First-principles data

According to r2SCAN, a chemically disordered alloy of Zr0.9Hf0.1O2 (P2_1/c) has a ΔE_mix of 0.2 meV atom⁻¹, an interaction parameter of mixing Ω_mix of 0.006 eV per shared site, a mass density of 6.20 g/cm³ and a (V − V_Vegard)/V_Vegard of 0.0 %.

At the r2SCAN level, a chemically disordered alloy of Sr2Ru0.267Rh0.733O4 (I4/mmm) shows a ΔE_mix of -21.5 meV atom⁻¹, an interaction parameter of mixing Ω_mix of -0.770 eV per shared site, a spin magnetisation per atom of 0.18 μ_B/atom, a mass density of 5.90 g/cm³ and a (V − V_Vegard)/V_Vegard of 0.5 %.

According to r2SCAN, a chemically disordered alloy of Sc1.5Lu0.5O3 (Ia-3) has a ΔE_mix of 11.7 meV atom⁻¹, an interaction parameter of mixing Ω_mix of 0.156 eV per shared site, a mass density of 5.44 g/cm³ and a (V − V_Vegard)/V_Vegard of 0.1 %.

According to r2SCAN, a chemically disordered alloy of Sc0.5In1.5Si2O7 (C2/m) has a ΔE_mix of 1.5 meV atom⁻¹, an interaction parameter of mixing Ω_mix of 0.045 eV per shared site, a mass density of 4.61 g/cm³ and a (V − V_Vegard)/V_Vegard of 0.1 %.

According to r²SCAN+rVV10, a chemically disordered alloy of Zr0.619W0.381S2 (P-3m1) has a ΔE_mix of 36.1 meV atom⁻¹, an interaction parameter of mixing Ω_mix of 0.459 eV per shared site, a spin magnetisation per atom of 0.06 μ_B/atom, a mass density of 5.01 g/cm³ and a (V − V_Vegard)/V_Vegard of 0.3 %.

At the r2SCAN level, a random alloy of Y0.5Sr0.5B6 (Pm-3m) shows a ΔE_mix of -7.3 meV atom⁻¹, an interaction parameter of mixing Ω_mix of -0.205 eV per shared site, a mass density of 3.60 g/cm³ and a (V − V_Vegard)/V_Vegard of -0.4 %.

According to r2SCAN, a chemically disordered alloy of Ti2Al0.5Sn0.5C (P6_3/mmc) has a ΔE_mix of -25.9 meV atom⁻¹, an interaction parameter of mixing Ω_mix of -0.415 eV per shared site, a mass density of 5.24 g/cm³ and a (V − V_Vegard)/V_Vegard of -0.4 %.

At the r2SCAN level, a chemically disordered alloy of Cr1.25V3.75Si3 (I4/mcm) shows a ΔE_mix of 0.1 meV atom⁻¹, an interaction parameter of mixing Ω_mix of 0.001 eV per shared site, a mass density of 5.55 g/cm³ and a (V − V_Vegard)/V_Vegard of 0.5 %.

According to r2SCAN, a random alloy of Ag1.5Cu0.5CdSiS4 (Pmn21) has a ΔE_mix of 7.8 meV atom⁻¹, an interaction parameter of mixing Ω_mix of 0.167 eV per shared site, a mass density of 4.48 g/cm³ and a (V − V_Vegard)/V_Vegard of -0.2 %.

According to r²SCAN+rVV10, a chemically disordered alloy of Ge0.875Fe0.125Se2 (I-42d) has a ΔE_mix of 16.9 meV atom⁻¹, an interaction parameter of mixing Ω_mix of 0.464 eV per shared site, a spin magnetisation per atom of 0.00 μ_B/atom, a mass density of 4.78 g/cm³ and a (V − V_Vegard)/V_Vegard of 0.2 %.

According to r2SCAN, a chemically disordered alloy of Hf2Si0.75Ni0.25 (I4/mcm) has a ΔE_mix of 34.5 meV atom⁻¹, an interaction parameter of mixing Ω_mix of 0.552 eV per shared site, a spin magnetisation per atom of 0.00 μ_B/atom, a mass density of 11.81 g/cm³ and a (V − V_Vegard)/V_Vegard of 0.5 %.

According to r2SCAN, a random alloy of ZrIr0.5Pd0.5Ge (Pnma) has a ΔE_mix of 13.8 meV atom⁻¹, an interaction parameter of mixing Ω_mix of 0.166 eV per shared site, a mass density of 10.23 g/cm³ and a (V − V_Vegard)/V_Vegard of -0.1 %.

At the r²SCAN+rVV10 level, a chemically disordered alloy of Pb0.633Zn0.367Te (Fm-3m) (remark: The cell didn't keep the structure that is given, since its atoms moved up to 1.5 Å from their sites, so its values are those of a distorted form) shows a ΔE_mix of 16.0 meV atom⁻¹, an interaction parameter of mixing Ω_mix of 0.138 eV per shared site, a mass density of 7.21 g/cm³ and a (V − V_Vegard)/V_Vegard of 9.5 %.

According to r2SCAN, a random alloy of In0.933B0.067N (P63mc) has a ΔE_mix of 85.8 meV atom⁻¹, an interaction parameter of mixing Ω_mix of 2.756 eV per shared site, a mass density of 6.81 g/cm³ and a (V − V_Vegard)/V_Vegard of 0.9 %.

According to r2SCAN, a chemically disordered alloy of Sc0.7Ti2.3InN (Pm-3m) has a ΔE_mix of 21.6 meV atom⁻¹, an interaction parameter of mixing Ω_mix of 0.202 eV per shared site, a mass density of 5.84 g/cm³ and a (V − V_Vegard)/V_Vegard of -0.1 %.

According to r²SCAN+U, a random alloy of BaMo0.25Zr0.75O3 (Pm-3m) has a ΔE_mix of -1.5 meV atom⁻¹, an interaction parameter of mixing Ω_mix of -0.040 eV per shared site, a spin magnetisation per atom of 0.00 μ_B/atom, a mass density of 6.33 g/cm³ and a (V − V_Vegard)/V_Vegard of 0.3 %.